compound	case	functional	remark	result
dimerized Si(100) slab (2×1 reconstruction, one terminal H per dimer atom)	band of the antisymmetric deformation of CH3 bonded to C (2 modes per cell) at the reacting site after the step Si-H* + Si(nPr)Cl3 → Si-Si(nPr)Cl2* + HCl, cell area 1.2 nm²	DFT (PBEsol)	the product may have lower forms	intensity-weighted ⟨ν̃_harm⟩ 1419 cm-1
(101) surface of α-cristobalite SiO2 with 4.9 Q³ silanols/nm²	band of the antisymmetric C-H stretch of CH2 bonded to C and N (the lower in wavenumber of 2 such; one mode per cell) at the reacting site after the step O-H* + Hf(NEtMe)4 → O-Hf(NEtMe)3* + HNEtMe, cell area 1.6 nm²	rev-vdW-DF2	such values missed their lab check in r2SCAN+rVV10; the product may have lower forms	band position (harmonic approximation) 2861 cm-1